Computed values

## bixbyite Y2O3, silicon substitutional on yttrium adjacent to a germanium substitutional on yttrium (SiY–GeY), charge +1, spin 1/2, on the Y site with 6 O at a mean 2.28 Å and the Y site with 6 O at a mean 2.28 Å, about C1 symmetry, nucleus: Y with 6 O at 2.25 to 2.37 Å, 3.79 Å from the atom with the most spin
HSE06 results
remark: this charge is never the stable one; the isotropic part lacks core polarization
smallest-magnitude principal value of the ⁸⁹Y hyperfine tensor: -6.22 MHz
intermediate-magnitude principal value of the ⁸⁹Y hyperfine tensor: -6.27 MHz
largest-magnitude principal value of the ⁸⁹Y hyperfine tensor: -8.62 MHz

## AlN, nitrogen self-interstitial adjacent to an yttrium substitutional on aluminum (N_i–Y_Al), charge +2, spin 1/2, about C1 symmetry, nucleus: Y with 6 N at 2.11 to 3.10 Å, part of the defect, 2.35 Å from the atom with the most spin
HSE06 results
remark: the isotropic part lacks core polarization
smallest-magnitude principal value of the ⁸⁹Y hyperfine tensor: 2.42 MHz
intermediate-magnitude principal value of the ⁸⁹Y hyperfine tensor: 3.97 MHz
largest-magnitude principal value of the ⁸⁹Y hyperfine tensor: 4.51 MHz

## HfO2 (Pca21), yttrium substitutional on hafnium adjacent to a lanthanum substitutional on hafnium (YHf–LaHf), charge -1, spin 1/2, about C1 symmetry, nucleus: Y with 7 O at 2.14 to 2.40 Å, part of the defect, 2.23 Å from the atom with the most spin
HSE06 results
remark: this charge is never the stable one; the electron may be partly the host's own; the isotropic part lacks core polarization
smallest-magnitude principal value of the ⁸⁹Y hyperfine tensor: 6.80 MHz
intermediate-magnitude principal value of the ⁸⁹Y hyperfine tensor: 8.05 MHz
largest-magnitude principal value of the ⁸⁹Y hyperfine tensor: 8.70 MHz

## HfSiO4 (I41/amd), yttrium substitutional on hafnium adjacent to a phosphorus substitutional on silicon (YHf–PSi), charge -1, spin 1/2, about C1 symmetry, nucleus: Y with 8 O at 2.22 to 2.41 Å, part of the defect, 3.79 Å from the atom with the most spin
HSE06 results
remark: this charge is never the stable one; the isotropic part lacks core polarization
smallest-magnitude principal value of the ⁸⁹Y hyperfine tensor: -0.90 MHz
intermediate-magnitude principal value of the ⁸⁹Y hyperfine tensor: -0.93 MHz
largest-magnitude principal value of the ⁸⁹Y hyperfine tensor: -1.22 MHz